First-principles data

compound; system; theory; remark; result
TiN(001)/a-HfO₂/TiN(001) (+5.2 O/nm²); "Cl on O's site (2.3 Å into the amorphous HfO2 from the electrode's outer plane; nearest its centre are Cl at 0.0 Å, Ti at 2.4 Å and Hf at 2.8 Å) in a stack"; PBEsol on r2SCAN geometries; "atoms' shifts narrowly missed their lab check; one small model of the interface; the stack has a lower, rebuilt form"; "initial-state Ti 2p binding energy shift due to the defect, for a single atom 2.4 Å from the defect centre 0.13 eV; initial-state Hf 4f binding energy shift due to the defect, for a single atom 2.8 Å from the defect centre 0.00 eV; initial-state O 1s binding energy shift due to the defect, for a single atom 2.8 Å from the defect centre 0.01 eV; initial-state O 1s binding energy shift due to the defect, for a single atom 2.9 Å from the defect centre 0.10 eV; initial-state Hf 4f binding energy shift due to the defect, for a single atom 3.0 Å from the defect centre 0.17 eV; defect-induced initial-state O 1s binding-energy shift for one atom 3.0 Å from the defect center (lower-valued of 2 site types at that distance) 0.03 eV"
O-enriched TiN(001)/monoclinic ZrO₂(010)/TiN(001) heterostructure (O excess of 5.5 nm⁻²); "H on O's site (2.0 Å into the monoclinic ZrO2(010) from the electrode's outer plane; nearest its centre are H at 0.0 Å, O at 1.0 Å and O at 1.4 Å) in a stack"; PBEsol on r2SCAN geometries; "atoms' shifts narrowly missed their lab check; one small model of the interface; includes a wider rearrangement of the stack; atoms move off their sites"; "initial-state Ti 2p binding energy shift due to the defect, for a single atom 2.7 Å from the defect centre 0.10 eV; initial-state O 1s binding energy shift due to the defect, for a single atom 2.8 Å from the defect centre -0.06 eV; initial-state O 1s binding energy shift due to the defect, for a single atom 2.9 Å from the defect centre 0.22 eV; initial-state N 1s binding energy shift due to the defect, for a single atom 2.9 Å from the defect centre 0.25 eV; initial-state Zr 3d binding energy shift due to the defect, for a single atom 3.0 Å from the defect centre 0.18 eV; initial-state Zr 3d binding energy shift due to the defect, for a single atom 3.1 Å from the defect centre -0.32 eV"